According to LDA, the (001) Co2GeSi surface (P21) (film thickness 4.5 Å) has a surface energy of 2.30 J/m².

At the PBE level, the (10-10) AlN surface (film thickness 8.1 Å) shows a surface energy of 2.14 J/m².

According to EAM (force field), the (11-20) PdNi surface (R-3m) (film thickness 6.7 Å) has a surface energy of 1.77 J/m².

At the PET-OMAD-S (machine-learned potential) level, the (110) surface of SrMg (Pm-3m) (17.8 Å film) shows a surface energy of 0.40 J/m².

At the PBEsol level, the (001) TiN surface (film thickness 14.7 Å) shows a surface energy of 1.53 J/m².

According to PBEsol, the (010) surface of CoNiGe2 (Pmn21) (15.8 Å film) has a surface energy of 2.45 J/m².

At the SevenNet-l3i5 (machine-learned potential) level, the (11-20) AlGaO3 surface (R3c) (film thickness 9.7 Å) shows a surface energy of 1.50 J/m².

According to MACE-MPA-0 (machine-learned potential), the (11-20) surface of SnCdTe2 (R-3m) (8.9 Å film) has a surface energy of 0.13 J/m².